Calculated properties

B3LYP predicts that CuFeC2O6 [R-3, #148] (-0.75% (0001) biaxial strain) has a largest atomic spin magnetic moment of 3.948 μ_B.